First-principles data

* barium ferroniobate (Ba2FeNbO6) (P4/mmm, #123), [001] axis strained uniaxially by +1.2%: r2SCAN meta-GGA (remark: not the ground state) net magnetization 0.5 μB per atom
* CoZnO2 (cobalt zinc oxide) (P3m1, #156), P3m1 site ordering, fraction of unlike pairs = 33%: DFT (PBE) net magnetization 0.7 μB per atom
* WTi3O8 (C2/m): TPSS (remark: doubtful: the result may owe much to the strain of another method's geometry) net magnetization 0.1 μB per atom
* CuFeC2O6 (R-3, #148): PBE0 net magnetization 0.5 μB per atom
* HgMnTe2 (mercury manganese telluride) (Cm, #8): DFT (PBEsol) net magnetization 0.0 μB per atom
* Ba3SrCo2O6 (barium strontium cobalt oxide) (Cc, #9): PBE+U net magnetization 0.0 μB per atom
* ZnNi3O4 (zinc nickel oxide) (R-3m, #166), biaxially strained by +1% in the (0001) plane: vdW-DF net magnetization 0.0 μB per atom
* LiVF4 (lithium vanadium fluoride) (I41/a, #88), ferromagnetic (001) planes stacked antiferromagnetically: revPBE net magnetization 0.0 μB per atom
* Tl6MnGe2F18 (P-3m1, #164): r2SCAN meta-GGA net magnetization 0.1 μB per atom
* thulium monoantimonide (TmSb) (F-43m, #216): DFT-LDA net magnetization 1.0 μB per atom
* MnSnNP (P3m1): DFT (PBEsol) net magnetization 0.5 μB per atom
* manganous oxide (MnO) (R-3m, #166), biaxially strained by -2% in the (0001) plane: DFT (PBE) net magnetization 0.0 μB per atom
* Mn2Co3Ni3 (Pmm2), +6.75% shear strain between [100] and [001]: DFT (PBEsol) net magnetization 0.9 μB per atom
* Na2LiVO3 (Pnnm): r2SCAN meta-GGA net magnetization 0.0 μB per atom
* Ru2Co3Ni3 (P-4m2), on the lattice of Fe2Co3Ni3: MS2 net magnetization 1.1 μB per atom
* Sr2ZrRuO6 (strontium zirconium ruthenium oxide) (P4/mmm, #123): DFT (PBEsol) (remark: doubtful) net magnetization 0.1 μB per atom